Computed values

We ran r²SCAN+rVV10 on Cs2FeSe2 (Ibam) and found that its heat of formation is -1.06 eV atom⁻¹.
When CuAs2Te (C2/m) is calculated with r2SCAN, the heat of formation is 0.07 eV atom⁻¹.
When CaLaPtGe2 (C2/m) is calculated with r2SCAN, the heat of formation is -1.03 eV atom⁻¹.
We ran r²SCAN+rVV10 on Cd3(CO3)(SeO3)(OH)2 (Pnma) and found that its heat of formation is -1.30 eV atom⁻¹.
When HfMnGa2 (Pnma) is calculated with r2SCAN, the heat of formation is -0.43 eV atom⁻¹.
We ran r²SCAN+U on Gd6PuO12 (R-3) and found that its heat of formation is -3.64 eV atom⁻¹.
We ran r2SCAN on Ba2SrZn3 (P4/mmm) and found that its heat of formation is -0.16 eV atom⁻¹.
When TiP2S6 (Fdd2) is calculated with r²SCAN+rVV10, the heat of formation is -0.69 eV atom⁻¹.